Crystal	Symmetry	Case	Method	Remark	Result
TiMoSiGe	P-6m2	4/4 superlattice	PET-OMAD-S (machine-learned potential)	-	atomic volume 15.2 Å³ per atom
NaLaTiSnO6	P4mm	1/1 superlattice	DFT-PBEsol	doubtful	CBM effective mass 0.66 m0
RbAu3PI	P3m1	-	AM05	-	formation energy per atom -0.20 eV per atom
SnS2	-	sheet	PBE+D3(BJ)	-	valence band maximum below the vacuum level 6.75 eV